DFT results

* ordered RuGe0.25Si0.75 (R3, #146), +2.4% strain along the [0001] axis, no transverse cell relaxation: revTPSS computed smallest direct gap 0.261 eV
* ordered HfGe0.5Si0.5O4 (Pm, #6), [001], [010] shear strain component = +1.5%: HSE06@PBE computed smallest direct gap 4.467 eV